| Formula | System | Method | d(Si-Si) of the new bond, product [Å] | Length of the newly formed Cl-Si bond in the product [Å] |
|---|---|---|---|---|
| otherwise hydrogen-terminated Si(001) 2x1 surface with rebonded SB-type steps | reaction SiH2Cl2(g) → SiH2Cl* + Cl* (dissociative adsorption) at two neighbouring rebonded atoms at a step's foot (bare Si and bare Si), in-plane supercell area 4.73 nm² | r2SCAN+rVV10 | 2.33 | 2.09 |